Simulation summary

1. HBr adsorbed on fluorinated anatase TiO2(001), with 4.7 terminal F per nm², coverage 0.78 per nm², intact: r²SCAN+rVV10 (remark: the real surface's reconstruction is left out) net Bader charge on the adsorbate 0.09 e, vacuum level shift on adsorption -0.42 eV
2. SiH2I adsorbed on Ni-terminated δ-Ni2Si(100) (axes b < a < c) precovered with 2.9 CH2CHCH2 per nm², 1.05 nm² cell: rev-vdW-DF2 net Bader charge on the adsorbate 0.01 e, work function change on adsorption 0.12 eV, highest harmonic wavenumber of the adsorbate 2096 cm-1
3. CH2C(C)CH on the (101) face of Al/Cu-terminated θ-CuAl2: rev-vdW-DF2 net Bader charge on the adsorbate -3.15 e, work function change on adsorption (one adsorbate per 1.41 nm²) -0.18 eV, highest harmonic wavenumber of the adsorbate 3059 cm-1
4. SiH3SiH2SiH2 adsorbed on the PF3-precovered Si-terminated NiSi2(111) surface (1.7 PF3/nm²), cell cross-section 1.15 nm^2: rev-vdW-DF2 (remark: an adsorbed state may be short-lived) net Bader charge on the adsorbate 0.03 e, work function change on adsorption 0.10 eV, highest harmonic wavenumber of the adsorbate 2156 cm-1
5. CF2 adsorbed on bare Ni(100), coverage 1.04 per nm², intact: r²SCAN+rVV10 (remark: at best metastable, as a reacted form is lower in r2SCAN+rVV10) net Bader charge on the adsorbate -0.39 e, work function change on adsorption 0.17 eV, magnitude of the adsorbate's Hirshfeld spin moment 0.16 μB
6. CCHCH2CCCHCHC adsorbed on Rh(211) precovered with 5.6 O per nm², 1.07 nm² cell: rev-vdW-DF2 (remark: the surface itself rearranges; the layer rearranges into a higher form than its reference, and a lower one may exist; the search may have missed a lower arrangement of the layer) net Bader charge on the adsorbate -0.75 e, work function change on adsorption -0.78 eV, highest harmonic wavenumber of the adsorbate 3055 cm-1
7. SiF3 adsorbate on a tetragonal WSi2(112) slab with Si termination and a pre-existing F adlayer of 9.6 atoms nm⁻², cell cross-section 1.24 nm^2: rev-vdW-DF2 (remark: the surface itself rearranges; the layer rearranges into a higher form than its reference, and a lower one may exist; an adsorbed state may be short-lived; may include a further rebuilding of the surface) net Bader charge on the adsorbate -0.03 e, work function change on adsorption 0.20 eV, highest harmonic wavenumber of the adsorbate 935 cm-1
8. Ni(dmap)2 adsorbed on Al/Ni-terminated NiAl(110) precovered with 11.0 H per nm², 1.64 nm² cell, dmap: 1-dimethylamino-2-propoxide: rev-vdW-DF2 net Bader charge on the adsorbate -0.75 e, work function change on adsorption -1.48 eV, highest harmonic wavenumber of the adsorbate 3081 cm-1
9. NO on PF3/Mo(110) at a precoverage of 3.6 PF3/nm², cell cross-section 1.12 nm^2: rev-vdW-DF2 net Bader charge on the adsorbate -1.38 e, work function change on adsorption 0.26 eV, highest harmonic wavenumber of the adsorbate 641 cm-1
10. ruthenocene on clean Au(111), associative (non-dissociative) adsorption at 0.86 nm⁻²: r²SCAN+rVV10 (remark: the real surface's reconstruction is left out) net Bader charge on the adsorbate 0.09 e, work function change on adsorption -0.77 eV
11. MeCp-precovered Ir(211) (1.6 ligands/nm²) with adsorbed N2H4, cell cross-section 1.82 nm^2: rev-vdW-DF2 net Bader charge on the adsorbate 0.24 e, work function change on adsorption -0.56 eV, highest harmonic wavenumber of the adsorbate 3401 cm-1
12. TaF4 adsorbed on the C2H5-precovered Al-terminated Al3Ta(110) surface (2.9 C2H5/nm²), cell cross-section 1.4 nm^2: rev-vdW-DF2 net Bader charge on the adsorbate -1.81 e, work function change on adsorption -0.03 eV, highest harmonic wavenumber of the adsorbate 474 cm-1
13. CH3 adsorbed on Si-terminated IrSi(011) (axes b < a < c) precovered with 4.4 PF3 per nm², cell cross-section 1.57 nm^2: rev-vdW-DF2 net Bader charge on the adsorbate -0.59 e, work function change on adsorption -0.03 eV, highest harmonic wavenumber of the adsorbate 3085 cm-1
14. Co(CH2CHCH2)(CO)3 adsorbed on the mixed cobalt/silicon-terminated (100) face of CoSi already covered with 6.4 chlorine atoms per square nanometer, cell cross-section 1.56 nm^2: rev-vdW-DF2 (remark: the surface itself rearranges; the layer rearranges into a higher form than its reference, and a lower one may exist) net Bader charge on the adsorbate -1.05 e, work function change on adsorption -0.38 eV, highest harmonic wavenumber of the adsorbate 3131 cm-1
15. W(NtBu)2(NMe2)2 adsorbed on bare Cu2O(111), associative (non-dissociative) adsorption at 0.81 nm⁻²: r²SCAN+rVV10 net Bader charge on the adsorbate 0.16 e, vacuum level shift on adsorption -1.19 eV
16. Co(CH2CHCH2)(CO)3* on CoSi2(111) (Si-terminated) with 8.1 Cl per nm² pre-adsorbed, cell cross-section 1.49 nm^2: rev-vdW-DF2 (remark: the surface itself rearranges) net Bader charge on the adsorbate 0.14 e, work function change on adsorption -0.30 eV, highest harmonic wavenumber of the adsorbate 3133 cm-1